First-principles data

Formula & Symmetry & Method & Shear modulus of elasticity [GPa] & Young's modulus E [GPa] \\
\hline
Na5SbO5 & C2/m & DFT (r2SCAN) & 47 & 116 \\
CePt2B2C & I4/mmm & r²SCAN+rVV10 & 96 & 249 \\
RePd & P4/mmm & DFT (r2SCAN) & 129 & 339 \\
TaNb2C3 & C2/m & DFT (r2SCAN) & 220 & 537 \\
La4GaSi3 & Pmm2 & DFT (r2SCAN) & 42 & 104 \\
Na2HgPb & Cmcm & r²SCAN+rVV10 & 11 & 29 \\
BaSrMn2O6 & P63/mmc & r²SCAN+U & 87 & 215 \\
Hf2Al3C4 & P6_3/mmc & DFT (r2SCAN) & 169 & 398 \\
tin monoxide & Pca2_1 & r²SCAN+rVV10 & 17 & 40 \\
FePt5 & Cmmm & DFT (r2SCAN) & 90 & 242 \\
Li2SrZn2Ge2 & R-3m & DFT (r2SCAN) & 41 & 94 \\
Lu2SiI2 & R-3m & r²SCAN+D4 & 16 & 40 \\